GFN1-xTB (tight binding) run on InAl2P3 in No. 9 finished: K_0 = 69 GPa
r²SCAN run on scrutinyite-type SnO2, Lu at the Sn position, Lu doping level: 25% finished: unit-cell edge length a = 4.816 Å, b = 5.839 Å, lattice parameter c = 5.318 Å, average bond length at the dopant site (6 nearest neighbors) = 2.199 Å, atomic volume change ΔΩ/Ω_0 = 5.022 %
GGA-PBEsol run on Ga2AlN2P in No. 44 finished: enthalpy of formation = -0.54 eV per atom
r²SCAN+SOC run on ScNi2Cu4 in I4/mmm, Lu substituting for Sc, 1 in 4 finished: D(E) averaged from about 0.4 eV below to about 0.4 eV above E_F = 0.630 states/eV per atom
SevenNet-0 (machine-learned potential) run on Ga8PAs6Sb in Pm, Sn substituting for As (site 6 of 6), 1 in 12 finished: substitution energy = 1.01 eV
vdW-DF-C09 run on SnZrS2Se2 in No. 2 finished: D(E) averaged from about 0.4 eV below to about 0.4 eV above E_F = 0.219 states/eV per atom
r²SCAN+rVV10 run on HfAuAg in No. 107 finished: D(E) averaged from about 0.4 eV below to about 0.4 eV above E_F = 0.440 states/eV per atom
HSE run on BaSrZn2O4 in Amm2 finished: volume per atom = 14.7 Å^3/atom
r²SCAN run on Nb2CSi(11-20) in No. 194, film 4.8 angstroms in thickness finished: average nearest-neighbor distance ⟨d_NN⟩ = 2.225 Å, extent of the slab's atomic coordinates along the surface normal = 3.375 Å, separation of the closest pair of atoms = 2.069 Å
HSE run on Y4Cd2MgZnAs4O4 in No. 121 finished: enthalpy of formation = -1.95 eV per atom
HSE run on NiBiAsO5 in P-1 finished: theoretical largest spacing between adjacent energy levels near the Fermi level = 4.284 eV, theoretical energy gap between occupied and unoccupied states = 4.284 eV, largest atomic spin magnetic moment = 1.762 μ_B
r²SCAN run on TiAl3, thin (111)-oriented layer, t ≈ 11 Å, outermost Al atoms replaced with Ir finished: D(E) averaged from about 0.2 eV below to about 0.2 eV above E_F = 0.659 states/eV per atom
HSE run on Ba2Lu2O5 in Ima2, neutral O vacancy (site 3 of 3), 36-atom cell, from the pure elements (remark: doubtful: it includes the strain energy of another functional's geometry) finished: energy of formation = 5.82 eV
r²SCAN run on In4As3Sb in No. 25, S at the As position (site 2 of 2), 1-in-12 replacement finished: unit-cell edge length a = 4.413 Å, b = 8.807 Å, lattice parameter c = 6.222 Å, average bond length at the dopant site (4 nearest neighbors) = 2.681 Å, atomic volume change ΔΩ/Ω_0 = 0.241 %
DFT-LDA run on YSeF in No. 62, neutral vacant Se site, 24-atom host supercell, chemical potentials taken from the elemental phases (remark: doubtful: it includes the strain energy of another functional's geometry) finished: energy of formation = 4.83 eV
GGA-PBEsol run on SrCaCu2Cl8 in I422 finished: reflectivity at 589 nm = 12.08 %, real part of the complex refractive index at 589 nm = 1.911, extinction coefficient k at 589 nm = 0.470, real part of the complex refractive index at 193 nm = 2.498, extinction coefficient k at 193 nm = 0.879
r²SCAN run on Zr7C2N5 in No. 12 finished: D(E) averaged from about 0.4 eV below to about 0.4 eV above E_F = 0.267 states/eV per atom
DFT-LDA run on Ta2CrB6 in No. 191, neutral vacant Cr site, 36-atom host supercell finished: D(E) averaged from about 0.4 eV below to about 0.4 eV above E_F = 0.379 states/eV per atom, spin polarization ratio near the Fermi energy = 1.62 %
optB88-vdW run on TiMo2Se6 in No. 156, As at the Se position (site 6 of 6), 1-in-24 replacement (remark: doubtful: it includes the strain energy of another functional's geometry) finished: substitution energy = 1.38 eV
HISS run on Cs2NiPo2(100) in No. 71, film 7.9 angstroms in thickness finished: theoretical band gap = 0.59 eV
WC run on C15 Laves phase TaV2, Zr at the vanadium position, 1-in-16 replacement finished: D(E) averaged from about 0.4 eV below to about 0.4 eV above E_F = 1.213 states/eV per atom
r²SCAN run on ZrW2MoN2 in No. 99 finished: volume per atom = 12.9 Å^3/atom
SG4 run on LuB2C(010) in No. 55, film 13.5 angstroms in thickness finished: D(E) averaged from about 0.2 eV below to about 0.2 eV above E_F = 0.252 states/eV per atom
DFT-LDA run on HPb2PF10 in No. 2, Sb at the Pb position, 1-in-4 replacement (remark: doubtful: differences from other cells or methods may come from unequal k-meshes, smearings or other settings) finished: largest atomic spin magnetic moment = 0.389 μ_B
HISS run on Ca2RhAl3 in No. 166 finished: D(E) averaged from about 0.4 eV below to about 0.4 eV above E_F = 0.379 states/eV per atom
HISS run on Ti3Sn, thin (110)-oriented layer, thickness: approx. 10 Å finished: work function Φ = 4.64 eV
r²SCAN+D3(BJ)-ATM run on Hf4Sb2AsP in P-3m1 finished: theoretical band gap = 0.00 eV
TM run on 4H-Ge, substitutional Mo atom (site 2 of 2), 1-in-32 replacement finished: net spin magnetisation per cell = 2.004 μ_B, largest atomic spin magnetic moment = 1.560 μ_B
r²SCAN run on MgCd3Te4(010) in No. 8, film 4.6 angstroms in thickness finished: γ_surf = 0.24 J m⁻²
AM05 run on La9In3N2 in No. 164, Pb at the In position (site 2 of 2), 1-in-6 replacement finished: D(E) averaged from about 0.4 eV below to about 0.4 eV above E_F = 0.901 states/eV per atom
r²SCAN run on RuSeTe in No. 14 finished: unit-cell edge length a = 6.434 Å, b = 6.222 Å, lattice parameter c = 6.443 Å
HSE run on SrAuAs(110) in No. 109, film 7.7 angstroms in thickness finished: theoretical minimum direct energy gap = 0.912 eV